| Formula | Symmetry | Method | Fermi-level density of states [per eV per atom] |
|---|---|---|---|
| Sr2IrPd3Sb4 | P-4m2 | r²SCAN | 0.53 |
| AgPaS3 | Pmc21 | r²SCAN | 0.036 |
| ScTi4Fe5 | P4/mmm | r²SCAN | 0.21 |
| MoMn2GeN | P4/mbm | r²SCAN | 0.50 |
| double hexagonal close-packed Ce | P63/mmc | r²SCAN | 1.92 |
| CrMn2Pt | P4/mmm | r²SCAN | 0.34 |
| BaPd4In2 | I4/mcm | r²SCAN | 0.50 |
| Sr8InBi5 | I-4 | r²SCAN+rVV10 | 0.32 |
| GeAs3 | R-3m | r²SCAN+rVV10 | 0.23 |
| BaAg2Ga2 | I4/mmm | r²SCAN | 0.45 |
| GdPt2Si2 | P4/nmm | r²SCAN | 0.44 |
| Cu2MnSbO4 | P-3m1 | r²SCAN+U | 0.27 |
| MnRuBe4 | F-43m | r²SCAN | 0.24 |
| Mn3Sn | Fm-3m | r²SCAN | 0.75 |
| Ba9Bi3N2 | P-3m1 | r²SCAN+rVV10 | 0.52 |
| Ca2Y3Pt2 | C2/m | r²SCAN | 0.58 |